compound & space group & functional & average volume per atom [Å³ per atom] \\
\hline
Ga2S5 & C2/m & LDA & 19.9 \\